Calculated properties

r2SCAN+SOC gives LaMg2As2 (space group P-3m1) a DOS within ~0.2 eV of EF of 0.358 states/eV per atom.
revTPSS predicts that Ru2Sc3Al (space group P4/mmm) (same cell size and shape as MgSc3Ru2) has a DOS within ~0.2 eV of EF of 0.531 states/eV per atom.
GGA-PBEsol gives Pd2PtIn3 (space group P-3m1) a DOS within ~0.2 eV of EF of 0.360 states/eV per atom.
HSE06 hybrid DFT predicts that SnCuZr (space group P6_3mc) has a DOS within ~0.2 eV of EF of 0.370 states/eV per atom.
GGA-PBEsol predicts that CuAg (space group P4/nmm) has a DOS within ~0.2 eV of EF of 0.280 states/eV per atom, a mean Fermi speed of 10.92 10⁵ m/s, a ħω_p (directional average) of 8.526 eV, a ħω_p,ab of 8.699 eV, a free-carrier plasma energy in the c direction of 8.168 eV and a product of resistivity and electron mean free path, averaged over directions of 8.038 10⁻¹⁶ Ω m².
HSE06 hybrid DFT predicts that GaAgSc (space group P-6m2) has a DOS within ~0.2 eV of EF of 0.565 states/eV per atom, a mean Fermi speed of 5.037 10⁵ m/s, a Voigt–Reuss–Hill shear modulus of 51.32 GPa, a VRH Young's modulus of 129.3 GPa, a C11 of 187.1 GPa and a C12 of 63.73 GPa.
HSE06 hybrid DFT predicts that A15 IrTi3 (space group Pm-3n) has a DOS within ~0.2 eV of EF of 0.834 states/eV per atom.
HISS predicts that NiPtV (space group P-6m2) has a DOS within ~0.2 eV of EF of 0.453 states/eV per atom and a mean Fermi speed of 6.464 10⁵ m/s.